CrMn₄Cu₂Al₅Si₆ (P4mm) by r2SCAN → net spin moment 0.02 μB/atom
Li₂SiP₂ (Fdd2) by r2SCAN → net spin moment 0.00 μB/atom
Na₂BiSbSe₄ (P2₁/c) by r2SCAN → net spin moment 0.00 μB/atom
BiGeO4 (P2/c) by r²SCAN+rVV10 → net spin moment 0.00 μB/atom
antiperovskite Ca₃AuN by PBEsol → net spin moment 0.00 μB/atom
ordered Rb₀.₅K₀.₅CaWReO₈ (P2) by r2SCAN → net spin moment 0.00 μB/atom
In3O3N (R3m) by r2SCAN → net spin moment 0.00 μB/atom
Ba4Bi3SnO12 (Im-3m) by r2SCAN → net spin moment 0.00 μB/atom
BaRe₂O₆ (Pbam) by r2SCAN → net spin moment 0.00 μB/atom
Cs₂Cu₂TiSe₄ (P4₂/mcm) by r²SCAN+rVV10 → net spin moment 0.00 μB/atom
Y₂GaRuO₆ (P2₁/c) by r2SCAN (remark: the magnetic order is undecided) → net spin moment 0.00 μB/atom
Li₂PtSi (P4/mmm) by PBEsol → net spin moment 0.00 μB/atom
CaCuPt₂O₆ (Cmmm) by r²SCAN+U → net spin moment 0.00 μB/atom
Ge4SbPTe4 (R3m) by r2SCAN → net spin moment 0.00 μB/atom
GeMo₄Se₈ (F-43m) by r²SCAN+rVV10 → net spin moment 0.00 μB/atom
SiF2 (Cmcm) by HSE06 → net spin moment 0.00 μB/atom
UMnC2 (P4/nmm) by r2SCAN → net spin moment 0.00 μB/atom
CsUO₃ (Pm-3m) by r2SCAN → net spin moment 0.00 μB/atom
HfTe₅ (Pmmn) by vdW-DF3-opt2 → net spin moment 0.00 μB/atom
Ca₆FeN₅ (C2) by r2SCAN → net spin moment 0.00 μB/atom
ZnAl2SnSb4 (I-4) by r2SCAN → net spin moment 0.00 μB/atom
Os₂TiAl (Fm-3m) by r2SCAN → net spin moment 0.00 μB/atom
MgPo (P6₃mc) by r²SCAN+rVV10 → net spin moment 0.00 μB/atom
ThPa₂Te₂ (I4/mmm) by r²SCAN+rVV10 (remark: the magnetic order is undecided) → net spin moment 0.00 μB/atom
Tm₃YO₆ (Ibca) by HSE06 (remark: 4f moments left out) → net spin moment 0.00 μB/atom
Mg₂InGa₄ (Imm2) by r2SCAN → net spin moment 0.00 μB/atom
Sc₃Ru₄Sn (Im-3m) by SCAN → net spin moment 0.00 μB/atom
MgNi₂Ge (Fm-3m) by r2SCAN → net spin moment 0.00 μB/atom
Ag₃Sn (Fm-3m) by PBEsol → net spin moment 0.00 μB/atom
MgGe₃Te₄ (Pm-3m) by r²SCAN+rVV10 → net spin moment 0.00 μB/atom
Pt2GaSbS2 (P21) by HSE06 → net spin moment 0.00 μB/atom
CoNi₃ (P-6m2) by r2SCAN → net spin moment 1.01 μB/atom; vs measured: Co0.25Ni0.75 (alloy, fcc, Fm-3m): saturation moment per atom 0.876 μB (298 K)